First-principles data

BiSc3Te2 (P63/mmc), spin-orbit: if heavy | the bands' velocities (r2SCAN, with PBEsol's spin-orbit correction) | plasma frequency (r2SCAN, with any SOC correction): 2.73 eV